Calculated properties

The (114) surface of MgPd2Au (I4/mmm) was studied in r2SCAN meta-GGA, where its surface energy equals 1.26 J/m².